Relaxed structures from a DFT study of atomic F adsorbed on Al-terminated γ-TiAl(110) precovered with 17.5 Al per nm²

They can include metastable forms and reference structures, such as a clean host or a free molecule. Learned potentials proposed many of the starting structures, and made any amorphous part.

A slab (Al72FTi36), relaxed in rev-vdW-DF2 with the first 48 atoms held:
109
Lattice="12.1905 0 0 -4.0635 11.2331 0 0 0 27.5" pbc="T T F"
Al 0 1.404 6
Al 4.064 1.404 6
Al 8.127 1.404 6
Al 0 4.212 6
Al 4.064 4.212 6
Al 8.127 4.212 6
Al 0 7.021 6
Al 4.064 7.021 6
Al 8.127 7.021 6
Al 0 9.829 6
Al 4.064 9.829 6
Al 8.127 9.829 6
Ti 2.032 0 7.404
Ti 6.095 0 7.404
Ti 10.159 0 7.404
Ti 2.032 2.808 7.404
Ti 6.095 2.808 7.404
Ti 10.159 2.808 7.404
Ti -2.032 5.617 7.404
Ti 2.032 5.617 7.404
Ti 6.095 5.617 7.404
Ti -2.032 8.425 7.404
Ti 2.032 8.425 7.404
Ti 6.095 8.425 7.404
Al 0 1.404 8.808
Al 4.064 1.404 8.808
Al 8.127 1.404 8.808
Al 0 4.212 8.808
Al 4.064 4.212 8.808
Al 8.127 4.212 8.808
Al 0 7.021 8.808
Al 4.064 7.021 8.808
Al 8.127 7.021 8.808
Al 0 9.829 8.808
Al 4.064 9.829 8.808
Al 8.127 9.829 8.808
Ti 2.032 0 10.212
Ti 6.095 0 10.212
Ti 10.159 0 10.212
Ti 2.032 2.808 10.212
Ti 6.095 2.808 10.212
Ti 10.159 2.808 10.212
Ti -2.032 5.617 10.212
Ti 2.032 5.617 10.212
Ti 6.095 5.617 10.212
Ti -2.032 8.425 10.212
Ti 2.032 8.425 10.212
Ti 6.095 8.425 10.212
Al 0.001 1.408 11.622
Al 4.062 1.401 11.623
Al 8.128 1.406 11.622
Al 0.003 4.215 11.623
Al 4.064 4.209 11.622
Al 8.126 4.21 11.621
Al 0.001 7.018 11.616
Al 4.064 7.019 11.62
Al 8.126 7.018 11.619
Al 0 9.832 11.616
Al 4.065 9.831 11.62
Al 8.127 9.831 11.62
Ti 2.029 0.004 13.013
Ti 6.096 0.002 13.014
Ti 10.163 0.004 13.011
Ti 2.032 2.809 13.031
Ti 6.089 2.801 13.021
Ti 10.166 2.815 13.021
Ti 2.035 5.614 13.014
Ti 6.093 5.613 13.012
Ti 10.158 5.614 13.012
Ti -2.03 8.424 13.004
Ti 2.029 8.426 13.005
Ti 6.095 8.425 13.006
Al -0.007 1.41 14.422
Al 4.06 1.394 14.44
Al 8.139 1.409 14.414
Al 0.005 4.222 14.44
Al 4.072 4.207 14.422
Al 8.118 4.207 14.414
Al 0.002 7.032 14.378
Al 4.072 7.018 14.408
Al 8.12 7.021 14.409
Al -0.002 9.817 14.378
Al 4.073 9.829 14.41
Al 8.121 9.831 14.407
Al -2.047 8.422 15.79
Al 2.051 8.426 15.79
Al 6.097 8.425 15.846
Al 1.998 0.023 15.856
Al 6.135 0.036 15.855
Al 2.033 2.806 15.872
Al 6.103 2.825 15.868
Al 10.155 2.793 15.868
Al 2.07 5.588 15.858
Al 6.097 5.619 15.857
Al 10.123 5.582 15.854
Al 6.098 11.231 15.856
Al 0.003 6.87 17.239
Al 0.006 9.978 17.239
Al -0.003 1.385 17.329
Al 8.136 1.406 17.334
Al 4.07 4.23 17.329
Al 8.123 4.212 17.334
Al 4.077 7.037 17.32
Al 8.117 7.021 17.321
Al 4.081 9.83 17.321
Al 8.121 9.811 17.321
Al 4.068 1.452 17.352
Al 0 4.163 17.352
F 0.002 8.424 18.336

A slab (Al72FTi36), relaxed in rev-vdW-DF2 with the first 48 atoms held:
109
Lattice="12.1905 0 0 -4.0635 11.2331 0 0 0 27.5" pbc="T T F"
Al 0 1.404 6
Al 4.064 1.404 6
Al 8.127 1.404 6
Al 0 4.212 6
Al 4.064 4.212 6
Al 8.127 4.212 6
Al 0 7.021 6
Al 4.064 7.021 6
Al 8.127 7.021 6
Al 0 9.829 6
Al 4.064 9.829 6
Al 8.127 9.829 6
Ti 2.032 0 7.404
Ti 6.095 0 7.404
Ti 10.159 0 7.404
Ti 2.032 2.808 7.404
Ti 6.095 2.808 7.404
Ti 10.159 2.808 7.404
Ti -2.032 5.617 7.404
Ti 2.032 5.617 7.404
Ti 6.095 5.617 7.404
Ti -2.032 8.425 7.404
Ti 2.032 8.425 7.404
Ti 6.095 8.425 7.404
Al 0 1.404 8.808
Al 4.064 1.404 8.808
Al 8.127 1.404 8.808
Al 0 4.212 8.808
Al 4.064 4.212 8.808
Al 8.127 4.212 8.808
Al 0 7.021 8.808
Al 4.064 7.021 8.808
Al 8.127 7.021 8.808
Al 0 9.829 8.808
Al 4.064 9.829 8.808
Al 8.127 9.829 8.808
Ti 2.032 0 10.212
Ti 6.095 0 10.212
Ti 10.159 0 10.212
Ti 2.032 2.808 10.212
Ti 6.095 2.808 10.212
Ti 10.159 2.808 10.212
Ti -2.032 5.617 10.212
Ti 2.032 5.617 10.212
Ti 6.095 5.617 10.212
Ti -2.032 8.425 10.212
Ti 2.032 8.425 10.212
Ti 6.095 8.425 10.212
Al 0 1.397 11.62
Al 4.065 1.398 11.624
Al 8.126 1.399 11.621
Al -0.002 4.21 11.614
Al 4.066 4.215 11.613
Al 8.127 4.212 11.614
Al -0.001 7.027 11.624
Al 4.064 7.027 11.62
Al 8.128 7.026 11.621
Al 0 9.829 11.63
Al 4.06 9.829 11.63
Al 8.131 9.829 11.63
Ti 2.035 -0.001 13.039
Ti 6.092 0 13.04
Ti 2.026 2.811 12.988
Ti 6.105 2.815 12.993
Ti 10.155 2.801 13.005
Ti 2.037 5.614 12.991
Ti 6.099 5.623 13.006
Ti 10.15 5.61 12.994
Ti -2.029 8.424 13.039
Ti 2.029 8.425 13.038
Ti 6.095 8.43 13.014
Ti 6.095 11.227 13.014
Al 0.003 1.397 14.415
Al 4.065 1.426 14.4
Al 8.123 1.401 14.42
Al -0.006 4.204 14.388
Al 4.069 4.22 14.388
Al 8.128 4.213 14.405
Al -0.001 6.999 14.404
Al 4.061 7.028 14.416
Al 8.13 7.023 14.42
Al 0 9.829 14.393
Al 4.058 9.831 14.43
Al 8.133 9.827 14.43
Al 2.018 2.813 15.816
Al 6.109 2.84 15.822
Al 2.043 5.617 15.819
Al 10.146 5.587 15.824
Al 6.074 0.021 15.911
Al 10.155 2.783 15.851
Al 6.099 5.643 15.852
Al -2.016 8.402 15.907
Al 2.015 8.427 15.909
Al 6.096 8.433 15.863
Al -2.01 11.231 15.91
Al 6.095 11.226 15.863
Al -0.002 1.391 17.328
Al 8.127 1.415 17.335
Al 4.062 1.519 17.254
Al 0.002 4.173 17.306
Al 8.127 4.212 17.327
Al 4.061 4.254 17.307
Al 0 6.913 17.259
Al 4.067 7.035 17.329
Al 8.127 7.01 17.335
Al 4.067 9.84 17.338
Al 8.124 9.819 17.338
Al -0.002 9.816 17.424
F -0.007 9.857 19.112

A slab (Al72FTi36), relaxed in rev-vdW-DF2 with the first 48 atoms held:
109
Lattice="12.1905 0 0 -4.0635 11.2331 0 0 0 27.5" pbc="T T F"
Al 0 1.404 6
Al 4.064 1.404 6
Al 8.127 1.404 6
Al 0 4.212 6
Al 4.064 4.212 6
Al 8.127 4.212 6
Al 0 7.021 6
Al 4.064 7.021 6
Al 8.127 7.021 6
Al 0 9.829 6
Al 4.064 9.829 6
Al 8.127 9.829 6
Ti 2.032 0 7.404
Ti 6.095 0 7.404
Ti 10.159 0 7.404
Ti 2.032 2.808 7.404
Ti 6.095 2.808 7.404
Ti 10.159 2.808 7.404
Ti -2.032 5.617 7.404
Ti 2.032 5.617 7.404
Ti 6.095 5.617 7.404
Ti -2.032 8.425 7.404
Ti 2.032 8.425 7.404
Ti 6.095 8.425 7.404
Al 0 1.404 8.808
Al 4.064 1.404 8.808
Al 8.127 1.404 8.808
Al 0 4.212 8.808
Al 4.064 4.212 8.808
Al 8.127 4.212 8.808
Al 0 7.021 8.808
Al 4.064 7.021 8.808
Al 8.127 7.021 8.808
Al 0 9.829 8.808
Al 4.064 9.829 8.808
Al 8.127 9.829 8.808
Ti 2.032 0 10.212
Ti 6.095 0 10.212
Ti 10.159 0 10.212
Ti 2.032 2.808 10.212
Ti 6.095 2.808 10.212
Ti 10.159 2.808 10.212
Ti -2.032 5.617 10.212
Ti 2.032 5.617 10.212
Ti 6.095 5.617 10.212
Ti -2.032 8.425 10.212
Ti 2.032 8.425 10.212
Ti 6.095 8.425 10.212
Al 0.001 1.407 11.62
Al 4.063 1.406 11.62
Al 8.126 1.407 11.617
Al 0.001 4.215 11.622
Al 4.064 4.216 11.622
Al 8.125 4.21 11.624
Al -0.001 7.018 11.622
Al 4.066 7.023 11.624
Al 8.127 7.017 11.622
Al -0.001 9.827 11.62
Al 4.064 9.826 11.617
Al 8.128 9.827 11.62
Ti 2.032 0 13.008
Ti 10.156 0.001 13.006
Ti 2.035 2.812 13.013
Ti 6.092 2.812 13.014
Ti 10.16 2.811 13.014
Ti 2.039 5.623 13.023
Ti 6.095 5.617 13.032
Ti 10.152 5.61 13.023
Ti -2.035 8.421 13.013
Ti 2.031 8.422 13.014
Ti 6.099 8.421 13.014
Ti 2.034 11.232 13.005
Al 0.009 1.404 14.411
Al 4.056 1.406 14.409
Al 8.125 1.392 14.381
Al 0.011 4.218 14.415
Al 4.056 4.217 14.424
Al 8.123 4.203 14.441
Al -0.011 7.015 14.415
Al 4.068 7.03 14.441
Al 8.135 7.015 14.422
Al -0.009 9.829 14.41
Al 4.066 9.84 14.38
Al 8.134 9.826 14.409
Al 10.177 0.004 15.792
Al 2.014 11.227 15.791
Al 2.032 0 15.851
Al 2.033 2.804 15.858
Al 6.061 2.829 15.857
Al 10.196 2.847 15.854
Al -2.026 5.635 15.871
Al 2.026 5.598 15.873
Al 6.097 5.613 15.873
Al -2.033 8.429 15.857
Al 1.994 8.386 15.854
Al 6.132 8.398 15.855
Al 8.131 1.551 17.246
Al 4.061 9.674 17.243
Al 0.011 1.401 17.323
Al 4.056 1.384 17.323
Al 0.006 4.209 17.336
Al 4.061 4.189 17.332
Al -0.006 7.017 17.336
Al 8.131 7.035 17.331
Al -0.011 9.825 17.324
Al 8.134 9.842 17.322
Al 8.131 4.255 17.356
Al 4.063 6.967 17.355
F 4.07 11.228 18.338
